DFT results

the C11b MoSi2(110) / 4 atomic planes of bcc W(110) / C11b MoSi2(110) junction (layers named in order from the bottom, domain matching 4:10:4 in surface cells, strain within 0.7%, close-packed rows offset in azimuth by 4° then 4° relative to the preceding layer) was studied in DFT (r2SCAN) (remark: an idealized interface), where its net charge per unit area of the bottom MoSi2 from Bader analysis equals -1.4 e/nm², its Bader charge per area on the W (positive = electron loss) equals 2.9 e/nm² and its net charge per unit area of the upper MoSi2 from Bader analysis equals -1.4 e/nm².